{"compound": "GeS", "space_group": "R3m, no. 160", "method": "LDA", "remark": "without LO-TO splitting", "maximum zone-center phonon frequency (no LO-TO splitting) [cm-1]": 137}